First-principles data

When cristobalite-type boron orthophosphate (temperature: 300) is calculated with Boltzmann equation in r2SCAN+rVV10, the mean lattice thermal conductivity in r2SCAN with dispersion forces at 300 K is 57.9 W/(m K), the lattice thermal conductivity in its worst direction at 300 K by the Boltzmann equation in r2SCAN is 53.42 W/(m K), the ratio of the best direction's lattice thermal conductivity to the worst's at 300 K by the Boltzmann equation in r2SCAN is 1.13, the mean width of the phonons, as a share of their frequency, at 300 K by the Boltzmann equation in r2SCAN is 0.59 % and the share of the lattice thermal conductivity that is tunnelling between modes at 300 K by the Boltzmann equation in r2SCAN is 0.28 %.
We ran Boltzmann equation in r2SCAN+rVV10 on BeZnS2 (No. 122) (temperature: 300) and found that its mean lattice thermal conductivity in r2SCAN with dispersion forces at 300 K is 22.4 W/(m K), its lattice thermal conductivity in its worst direction at 300 K by the Boltzmann equation in r2SCAN is 22.04 W/(m K), its ratio of the best direction's lattice thermal conductivity to the worst's at 300 K by the Boltzmann equation in r2SCAN is 1.02, its mean width of the phonons, as a share of their frequency, at 300 K by the Boltzmann equation in r2SCAN is 0.60 % and its share of the lattice thermal conductivity that is tunnelling between modes at 300 K by the Boltzmann equation in r2SCAN is 0.56 %.
We ran Boltzmann equation in r2SCAN+rVV10 on InZn2PS2 (No. 44) (temperature: 300) and found that its mean lattice thermal conductivity in r2SCAN with dispersion forces at 300 K is 21.7 W/(m K), its lattice thermal conductivity in its worst direction at 300 K by the Boltzmann equation in r2SCAN is 20.56 W/(m K), its ratio of the best direction's lattice thermal conductivity to the worst's at 300 K by the Boltzmann equation in r2SCAN is 1.11, its mean width of the phonons, as a share of their frequency, at 300 K by the Boltzmann equation in r2SCAN is 1.60 % and its share of the lattice thermal conductivity that is tunnelling between modes at 300 K by the Boltzmann equation in r2SCAN is 0.00 %.
We ran Boltzmann equation in r2SCAN+rVV10 on KAu3SnSi2Te6 (P312) (temperature: 300) and found that its mean lattice thermal conductivity in r2SCAN with dispersion forces at 300 K is 0.41 W/(m K), its lattice thermal conductivity in its worst direction at 300 K by the Boltzmann equation in r2SCAN is 0.29 W/(m K), its ratio of the best direction's lattice thermal conductivity to the worst's at 300 K by the Boltzmann equation in r2SCAN is 2.23, its mean width of the phonons, as a share of their frequency, at 300 K by the Boltzmann equation in r2SCAN is 7.11 % and its share of the lattice thermal conductivity that is tunnelling between modes at 300 K by the Boltzmann equation in r2SCAN is 30.83 %.
We ran Boltzmann equation in r2SCAN+rVV10 on chalcopyrite GaInP2 (temperature: 300) and found that its mean lattice thermal conductivity in r2SCAN with dispersion forces at 300 K is 40.9 W/(m K), its lattice thermal conductivity in its worst direction at 300 K by the Boltzmann equation in r2SCAN is 37.66 W/(m K), its ratio of the best direction's lattice thermal conductivity to the worst's at 300 K by the Boltzmann equation in r2SCAN is 1.13, its mean width of the phonons, as a share of their frequency, at 300 K by the Boltzmann equation in r2SCAN is 0.27 % and its share of the lattice thermal conductivity that is tunnelling between modes at 300 K by the Boltzmann equation in r2SCAN is 0.38 %.
We ran Boltzmann equation in r2SCAN+rVV10 on In2AgCsTe4 (No. 15) (temperature: 300) and found that its mean lattice thermal conductivity in r2SCAN with dispersion forces at 300 K is 0.34 W/(m K), its lattice thermal conductivity in its worst direction at 300 K by the Boltzmann equation in r2SCAN is 0.24 W/(m K), its ratio of the best direction's lattice thermal conductivity to the worst's at 300 K by the Boltzmann equation in r2SCAN is 1.71, its mean width of the phonons, as a share of their frequency, at 300 K by the Boltzmann equation in r2SCAN is 4.12 % and its share of the lattice thermal conductivity that is tunnelling between modes at 300 K by the Boltzmann equation in r2SCAN is 44.38 %.
We ran Boltzmann equation in r2SCAN+rVV10 on Sn2Tl2S5 (No. 15) (temperature: 300) and found that its mean lattice thermal conductivity in r2SCAN with dispersion forces at 300 K is 0.71 W/(m K), its lattice thermal conductivity in its worst direction at 300 K by the Boltzmann equation in r2SCAN is 0.55 W/(m K), its ratio of the best direction's lattice thermal conductivity to the worst's at 300 K by the Boltzmann equation in r2SCAN is 1.59, its mean width of the phonons, as a share of their frequency, at 300 K by the Boltzmann equation in r2SCAN is 3.52 % and its share of the lattice thermal conductivity that is tunnelling between modes at 300 K by the Boltzmann equation in r2SCAN is 20.06 %.
When CsTlSn2S3 (C2) (temperature: 300) is calculated with Boltzmann equation in r2SCAN+rVV10, the mean lattice thermal conductivity in r2SCAN with dispersion forces at 300 K is 0.45 W/(m K), the lattice thermal conductivity in its worst direction at 300 K by the Boltzmann equation in r2SCAN is 0.32 W/(m K), the ratio of the best direction's lattice thermal conductivity to the worst's at 300 K by the Boltzmann equation in r2SCAN is 1.90, the mean width of the phonons, as a share of their frequency, at 300 K by the Boltzmann equation in r2SCAN is 5.82 % and the share of the lattice thermal conductivity that is tunnelling between modes at 300 K by the Boltzmann equation in r2SCAN is 34.55 %.
When Mg2Li2NaKSi2S8 (No. 81) (temperature: 300) is calculated with Boltzmann equation in r2SCAN+rVV10, the mean lattice thermal conductivity in r2SCAN with dispersion forces at 300 K is 1.31 W/(m K), the lattice thermal conductivity in its worst direction at 300 K by the Boltzmann equation in r2SCAN is 0.81 W/(m K), the ratio of the best direction's lattice thermal conductivity to the worst's at 300 K by the Boltzmann equation in r2SCAN is 1.92, the mean width of the phonons, as a share of their frequency, at 300 K by the Boltzmann equation in r2SCAN is 4.90 % and the share of the lattice thermal conductivity that is tunnelling between modes at 300 K by the Boltzmann equation in r2SCAN is 30.00 %.
When In4AsP3 (P-43m) (temperature: 300) is calculated with Boltzmann equation in r2SCAN+rVV10, the mean lattice thermal conductivity in r2SCAN with dispersion forces at 300 K is 40.8 W/(m K), the lattice thermal conductivity in its worst direction at 300 K by the Boltzmann equation in r2SCAN is 40.76 W/(m K), the ratio of the best direction's lattice thermal conductivity to the worst's at 300 K by the Boltzmann equation in r2SCAN is 1.00, the mean width of the phonons, as a share of their frequency, at 300 K by the Boltzmann equation in r2SCAN is 0.62 % and the share of the lattice thermal conductivity that is tunnelling between modes at 300 K by the Boltzmann equation in r2SCAN is 0.46 %.
We ran Boltzmann equation in r2SCAN+rVV10 on AlZnAsSe (No. 160) (temperature: 300) and found that its mean lattice thermal conductivity in r2SCAN with dispersion forces at 300 K is 19.3 W/(m K), its lattice thermal conductivity in its worst direction at 300 K by the Boltzmann equation in r2SCAN is 17.13 W/(m K), its ratio of the best direction's lattice thermal conductivity to the worst's at 300 K by the Boltzmann equation in r2SCAN is 1.19, its mean width of the phonons, as a share of their frequency, at 300 K by the Boltzmann equation in r2SCAN is 0.64 % and its share of the lattice thermal conductivity that is tunnelling between modes at 300 K by the Boltzmann equation in r2SCAN is 0.33 %.
When zinc-blende germanium carbide (No. 216) (temperature: 300) is calculated with Boltzmann equation in r2SCAN+rVV10, the mean lattice thermal conductivity in r2SCAN with dispersion forces at 300 K is 291.0 W/(m K), the lattice thermal conductivity in its worst direction at 300 K by the Boltzmann equation in r2SCAN is 290.98 W/(m K), the ratio of the best direction's lattice thermal conductivity to the worst's at 300 K by the Boltzmann equation in r2SCAN is 1.00, the mean width of the phonons, as a share of their frequency, at 300 K by the Boltzmann equation in r2SCAN is 0.05 % and the share of the lattice thermal conductivity that is tunnelling between modes at 300 K by the Boltzmann equation in r2SCAN is 0.65 %.
When MoWS4 (No. 187) (temperature: 300) is calculated with Boltzmann equation in r2SCAN+rVV10, the mean lattice thermal conductivity in r2SCAN with dispersion forces at 300 K is 96.0 W/(m K), the lattice thermal conductivity in its worst direction at 300 K by the Boltzmann equation in r2SCAN is 1.61 W/(m K), the ratio of the best direction's lattice thermal conductivity to the worst's at 300 K by the Boltzmann equation in r2SCAN is 88.88, the mean width of the phonons, as a share of their frequency, at 300 K by the Boltzmann equation in r2SCAN is 0.16 % and the share of the lattice thermal conductivity that is tunnelling between modes at 300 K by the Boltzmann equation in r2SCAN is 0.04 %.
When Be5Te4Se (No. 160) (temperature: 300) is calculated with Boltzmann equation in r2SCAN+rVV10, the mean lattice thermal conductivity in r2SCAN with dispersion forces at 300 K is 46.8 W/(m K), the lattice thermal conductivity in its worst direction at 300 K by the Boltzmann equation in r2SCAN is 35.04 W/(m K), the ratio of the best direction's lattice thermal conductivity to the worst's at 300 K by the Boltzmann equation in r2SCAN is 1.51, the mean width of the phonons, as a share of their frequency, at 300 K by the Boltzmann equation in r2SCAN is 0.39 % and the share of the lattice thermal conductivity that is tunnelling between modes at 300 K by the Boltzmann equation in r2SCAN is 0.28 %.
We ran Boltzmann equation in r2SCAN+rVV10 on BeSeO4 (beryllium selenate) (No. 82) (temperature: 300) and found that its mean lattice thermal conductivity in r2SCAN with dispersion forces at 300 K is 19.7 W/(m K), its lattice thermal conductivity in its worst direction at 300 K by the Boltzmann equation in r2SCAN is 17.58 W/(m K), its ratio of the best direction's lattice thermal conductivity to the worst's at 300 K by the Boltzmann equation in r2SCAN is 1.18, its mean width of the phonons, as a share of their frequency, at 300 K by the Boltzmann equation in r2SCAN is 0.96 % and its share of the lattice thermal conductivity that is tunnelling between modes at 300 K by the Boltzmann equation in r2SCAN is 0.53 %.
We ran Boltzmann equation in r2SCAN+rVV10 on Be2ZnTe3 (No. 36) (temperature: 300) and found that its mean lattice thermal conductivity in r2SCAN with dispersion forces at 300 K is 18.6 W/(m K), its lattice thermal conductivity in its worst direction at 300 K by the Boltzmann equation in r2SCAN is 17.57 W/(m K), its ratio of the best direction's lattice thermal conductivity to the worst's at 300 K by the Boltzmann equation in r2SCAN is 1.12, its mean width of the phonons, as a share of their frequency, at 300 K by the Boltzmann equation in r2SCAN is 0.59 % and its share of the lattice thermal conductivity that is tunnelling between modes at 300 K by the Boltzmann equation in r2SCAN is 0.64 %.